{"compound": "alpha-quartz SiO2", "system": "P replacing Si (PSi), net magnetization 1 μB (q = 0), 0 μB (q = -1), metastable geometry for q = -1", "method": "HISS", "remark": "one charge is never the lowest (negative U); such barriers missed their lab check, and real ones can be far lower", "Eb,n (classical, CC diagram, q = 0 before capture) [eV]": 0.01, "activation barrier for capture of an electron at charge 0, Marcus model [eV]": 0.01, "Marcus barrier for hole capture in charge state -1 [eV]": 2.13}
{"compound": "decomposition SiHCl2* → SiHCl* + Cl* over Si-terminated IrSi(011), indexed with b < a < c", "method": "r²SCAN+rVV10//rev-vdW-DF2", "remark": "the same calculation in rev-vdW-DF2 missed its lab check", "forward activation barrier from the adsorbed reactant [eV]": 0.10}
{"compound": "Pca21-phase HfO2 in which Ce fills adjacent cation planes normal to b in turn, on 6.25% of the cation sites", "system": "stress-free conditions, Hf30Ce2O64 computational cell, 32 formula units reversing polarization by the lowest-barrier unconstrained path located", "method": "r²SCAN+rVV10", "remark": "not checked against measurements", "polarization switching barrier [meV per formula unit]": 61.6}
{"compound": "amorphous InGaZnO4 with a low mass density of 4.75 g cm⁻³", "system": "In atom (bonded to 5 O; 2.79 Å from the defect) at interstitial H (charge -1; as H on metal; nearest metals In at 1.9 Å, In at 2.1 Å, In at 2.8 Å, In at 2.8 Å and Zn at 2.9 Å)", "method": "r2SCAN meta-GGA", "remark": "such values missed their lab check, which had only other elements; a learned potential made the glass; the structure isn't a minimum in HSE06; usually not the lowest form at this charge; the sign means little, as η is near 1", "indium-115 quadrupolar coupling C_Q [MHz]": -142, "electric field gradient asymmetry parameter": 0.97}
{"compound": "Mo(NH2)F4_ads → MoF4_ads + NH2_ads on Mo2N(001) (β phase, Mo/N surface termination)", "method": "harmonic transition-state theory on rev-vdW-DF2", "remark": "this method missed its lab check on barriers; the program warned about an electronic state", "log10 k_fwd (s⁻¹) at 200 °C": 2.7, "log10 k_fwd (s⁻¹) at 300 °C": 4.6, "log10 k_fwd (s⁻¹) at 400 °C": 5.9, "log10 of the reverse rate coefficient in s⁻¹ per surface site at 300 °C, for unit coverages of the reacting species": 5.4}
{"compound": "dimerized Si(100)-(2×1) surface saturated with one H atom per dimer atom", "system": "reaction Si-H* + PH2(tBu) → Si-PH(tBu)* + H2 (PH2(tBu) = (tert-butyl)phosphine), 1.18 nm² supercell", "method": "HSE06-D3(BJ)//r²SCAN+rVV10", "remark": "not checked against measurements; the gaseous product is hardly bound there", "reaction energy with the products still adsorbed, referenced to the separated reactants [eV]": -0.22}
{"compound": "beta-Ga2O3", "space_group": "C2/m", "system": "Ga vacancy (VGa), charge +1, spin 1, on the Ga site with 4 O at a mean 1.84 Å, about C1 symmetry, nucleus: Ga with 5 O at 1.88 to 2.05 Å, part of the defect, 3.5 Å from the atom with the most spin", "method": "PBEsol on HSE06 geometries", "remark": "a lower, rearranged state exists; the state is in doubt; the isotropic part lacks core polarization", "isotropic hyperfine parameter a(⁶⁹Ga) [MHz]": -7.42, "b(⁶⁹Ga) (axial hf term, A∥ = a + 2b) [MHz]": 0.34}
{"compound": "gaseous GaMeF2", "system": "name: difluoro(methyl)gallium", "method": "binary-encounter-Bethe (BEB) theory on Hartree-Fock orbitals with an ωB97M-V threshold", "remark": "not checked against measurements", "Maxwellian electron-impact ionization rate coefficient at Te = 2 eV [m³/s]": 3.4e-17, "Maxwellian electron-impact ionization rate coefficient at Te = 3 eV [m³/s]": 4.6e-16, "Maxwellian electron-impact ionization rate coefficient at Te = 5 eV [m³/s]": 4.6e-15, "Maxwellian electron-impact ionization rate coefficient at Te = 10 eV [m³/s]": 3.3e-14}
{"compound": "polar orthorhombic (Pca21) ZrO2 with La on 6.25% of the cation sites and Nb on 6.25% of the cation sites", "system": "film orientation (001), 0% biaxial strain, Zr28La2Nb2O64 simulation cell, one quasi-random structure", "method": "GGA-PBEsol", "remark": "not checked against measurements", "a [Å]": 5.278, "cell length b [Å]": 5.086, "c lattice parameter [Å]": 5.105}
{"compound": "the reaction Al(N(CH3)2)* + H* → Al* + HN(CH3)2* on Al/Ni-terminated NiAl(110)", "method": "harmonic transition-state theory on rev-vdW-DF2", "remark": "this method missed its lab check on barriers; the saddle is only one stage's, and another may be higher; DFT didn't follow the whole path", "log10 k_fwd (s⁻¹ per site, unit coverages) at 200 °C": -1.4, "log10 k_fwd (s⁻¹ per site, unit coverages) at 300 °C": 1.0, "log10 k_fwd (s⁻¹ per site, unit coverages) at 400 °C": 2.7, "log10 of the reverse rate coefficient in s⁻¹ per surface site at 300 °C, for unit coverages of the reacting species": 8.6}
{"compound": "bare (111) face of copper", "system": "reaction [C6H5S]* + HfCp(NMe2)3 → NMe2* + [C6H5S]Hf(C5H5)(NMe2)2 (HfCp(NMe2)3 = (cyclopentadienyl)tris(dimethylamido)hafnium) at a full inhibitor layer of benzenethiol (bound by PhSH → C6H5S* + ½ H2; 5.4 per nm²), less one molecule per cell,, 1.48 nm² supercell", "method": "r²SCAN+rVV10", "remark": "not checked against measurements; a surface atom is drawn up, over an unknown barrier", "reaction energy with the products still adsorbed, referenced to the separated reactants [eV]": 1.57}
{"compound": "one Cu atom adsorbed on the Ir(111) slab with an applied equibiaxial tensile strain of 3%", "method": "r²SCAN+rVV10", "remark": "the program warned about an electronic state", "nearest-neighbour distance to Ir at the saddle point for the most facile hop [Å]": 2.41, "height h at the TS of the most favorable hop, above the top atom of the clean surface [Å]": 1.88, "Bader charge in the transition state (TS) of the easiest hop [e]": 0.28, "absolute value of the Hirshfeld-projected spin moment on the adatom, easiest-hop TS [μB]": 0.00}
{"compound": "isolated H⁰–Y⁰ atom pair", "system": "lowest electronic state obtained, classical binary collision, repulsive part of the potential only, yttrium on hydrogen at rest, incident energy in the lab frame", "method": "scalar-relativistic r²SCAN", "remark": "not checked against measurements", "nuclear stopping cross section at 8920 eV [eV Å²]": 220, "nuclear stopping cross section at 26760 eV [eV Å²]": 292, "nuclear stopping cross section at 89200 eV [eV Å²]": 318, "nuclear stopping cross section at 267601 eV [eV Å²]": 300}
{"compound": "SiHCl* → SiH* + Cl* on Co/Si-terminated CoSi(100)", "method": "RPBE//rev-vdW-DF2", "remark": "not checked against measurements", "reaction energy with each species adsorbed separately [eV]": 0.12}
{"compound": "the gas-phase dissociation IrMeCl3⁺ → IrMeCl2 + Cl⁺", "method": "ωB97M-V//ωB97X-D3(BJ)", "remark": "not checked against measurements", "dissociation energy D_0 [eV]": 6.35}
{"compound": "amorphous Si3N4 surface with 4.3 NH2 nm⁻² and 4.3 NH nm⁻²", "system": "reaction phenol → OPh* + H* (by O-H scission, opening one of the surface's Si-N bonds), 1.16 nm² supercell", "method": "HSE06-D3(BJ)//r²SCAN+rVV10", "remark": "not checked against measurements; its edge-sharing tetrahedra may be unusually reactive; one patch of a glass that a learned potential made; the slab has a lower form", "reaction energy with the products still adsorbed, referenced to the separated reactants [eV]": -1.41}
{"compound": "gaseous [La(NH2)3]2", "method": "PBE0-D3(BJ)", "μ [D]": 0.02, "E_HOMO [eV]": -5.98, "calculated HOMO-LUMO separation [eV]": 5.15, "zero point energy [kJ/mol]": 382.6, "S°(298 K) [J/(mol K)]": 536, "harmonic frequency of the mode with the highest IR intensity [cm^-1]": 577}
{"compound": "gas-phase dissociation Co(EtCp)H⁻ → CoH⁻ + EtCp", "method": "ωB97M-V//ωB97X-D3(BJ)", "remark": "not checked against measurements; a ground state's spin is unsure", "dissociation energy D_0 [eV]": 3.69}
{"compound": "CH3Cl(ads) → CH3(ads) + Cl(ads) on the Mo(110) surface", "method": "r²SCAN+rVV10//rev-vdW-DF2", "remark": "not checked against measurements", "reaction energy with each species adsorbed separately [eV]": -2.74}
{"compound": "4H-SiC", "system": "N-C pair (N(i)–C(i)), 4H polytype, charge -1, C1 symmetry, atom: the defect's N, with 1 C and 2 Si as neighbours", "method": "r2SCAN meta-GGA", "on-site force constant along the stiffest axis (all other atoms fixed) [eV/Å²]": 68.9, "self-force constant along the middle principal axis with the rest of the lattice frozen [eV/Å²]": 30.8, "on-site force constant along the softest direction (all other atoms fixed) [eV/Å²]": 6.46}
{"compound": "reaction Ni(CH3N(CH2)CH2CH(CH3)O)* → Ni* + CH3N(CH2)CH2CH(CH3)O* on Ni-terminated δ-Ni2Si(100) (axes b < a < c)", "method": "harmonic transition-state theory on RPBE//rev-vdW-DF2", "remark": "the barrier may be too low, as DFT didn't follow the whole path; DFT didn't follow the whole path", "log10 k_fwd (s⁻¹) at 200 °C": 3.7, "log10 k_fwd (s⁻¹) at 300 °C": 5.3, "log10 k_fwd (s⁻¹) at 400 °C": 6.5, "log10 of the reverse rate coefficient in s⁻¹ per surface site at 300 °C, for unit coverages of the reacting species": 3.9}
{"compound": "RuAl", "space_group": "Pm-3m", "system": "free-standing 1.9 nm thick (110) film, 9 atomic layers, with 7.9 N atoms/nm² adsorbed in an ordered layer on the top face, 300 K, current along [1-10]", "method": "PBEsol on rescaled r²SCAN geometries", "remark": "not checked against measurements; for the clean film: functionals differ widely on its moments", "fraction of the adsorbate-free film's ballistic conductance along the same lattice direction": 0.773}
{"compound": "the reaction CoCl2* + Zn* → CoCl* + ZnCl* on Co(0001)", "method": "optB88-vdW//rev-vdW-DF2", "remark": "this method puts whole depositions too far uphill", "reaction energy with each species adsorbed separately [eV]": 0.32}
{"compound": "isolated Rh⁰–Pd⁰ atom pair", "system": "lowest-lying state found, measured from the free-atom dissociation limit", "method": "scalar-relativistic LDA", "remark": "not checked against measurements", "potential energy of interaction with the atoms 1.4 Å apart [eV]": 28.02, "potential energy of interaction with the atoms 1.5 Å apart [eV]": 16.04, "potential energy of interaction with the atoms 1.6 Å apart [eV]": 8.402, "potential energy of interaction with the atoms 1.8 Å apart [eV]": 0.448, "potential energy of interaction with the atoms 2 Å apart [eV]": -2.381, "potential energy of interaction with the atoms 2.2 Å apart [eV]": -3.027}